DFT results

monoclinic HfO2 [#14], Co dopant on a Hf site (Co_{Hf}), charge -2, spin 3/2, about C1 symmetry; r2SCAN on HSE06 geometries; spin population summed over all Co atoms 2.71 electrons; spin population summed over all Hf atoms 0.02 electrons; spin population summed over all O atoms 0.28 electrons
GaN, Co dopant on a Ga site (Co_{Ga}), charge -1, spin 3/2, about C3v symmetry; PBEsol on HSE06 geometries; spin population summed over all Co atoms 2.41 electrons; spin population summed over all Ga atoms 0.09 electrons; spin population summed over all N atoms 0.50 electrons
bixbyite In2O3, Co dopant on an In site (Co_{In}), charge 0, spin 2, on the In site with 6 O at a mean 2.18 Å, about S6 symmetry; HSE06; spin population summed over all Co atoms 3.23 electrons; spin population summed over all In atoms 0.02 electrons; spin population summed over all O atoms 0.75 electrons
Si, substitutional Co impurity (Co_{Si}), charge 0, spin 1/2, about C3v symmetry; HSE06 (remark: not fully relaxed; may be spin-contaminated); spin population summed over all Co atoms 1.81 electrons; spin population summed over all Si atoms -0.81 electrons